{"compound": "P at the coincidence interface of Cu(111) with two sheets of graphene", "system": "one solute atom per 0.66 nm², matched at 12:13 surface cells, rotated by 16.1°, graphene strained by -1.5% and -1.5%", "method": "r2SCAN+rVV10", "remark": "not checked against measurements; an idealized interface, with no sites tried inside the graphene", "E_seg,FS (solute, bulk Cu substitutional site to Cu fracture surface, negative if bound) [eV]": -1.04}